Simulation summary

PBEsol ΔSCF on r2SCAN+rVV10 geometries gives a surface Mo atom (bonded to 2 O and 10 Mo, and to Cl of the adsorbate; 1.1 Å below the adsorbate-free surface's top heavy atom) beside adsorbed atomic Cl on Mo(110), with half a layer of O in threefold hollows (2×1) (coverage 0.89 per nm²) an EB(Mo 3d5/2) (EF = 0, calibrated to one experimental line) of 228.31 eV and a binding energy offset of the molybdenum 3d5/2 photoemission peak from the substrate's own peak of 0.41 eV.